{"formula": "beta-silicon carbide", "case": "substitutional Al impurity at the C site, q = +3, spin moment 2 μB, Al relaxed off-site into an interstitial-vacancy-like configuration, defect density 1e20 cm⁻³, without phonon-carrier scattering", "xc": "r2SCAN + T-matrix and Boltzmann transport", "remark": "this method missed its lab check on dopants that give free carriers; the defect's scattering is probably a little low; leaves out scattering by the defect's spin or reorientation", "mean phonon-defect scattering rate τ⁻¹ at 2 THz from the force-constant perturbation VK alone [ns⁻¹]": 0.94, "mean phonon-defect scattering rate τ⁻¹ at 3 THz from the force-constant perturbation VK alone [ns⁻¹]": 6.6, "mean phonon-defect scattering rate τ⁻¹ at 4 THz from the force-constant perturbation VK alone [ns⁻¹]": 39, "mean phonon-defect scattering rate τ⁻¹ at 6 THz from the force-constant perturbation VK alone [ns⁻¹]": 360, "mean phonon-defect scattering rate τ⁻¹ at 8 THz from the force-constant perturbation VK alone [ns⁻¹]": 180, "mean phonon-defect scattering rate τ⁻¹ at 12 THz from the force-constant perturbation VK alone [ns⁻¹]": 170}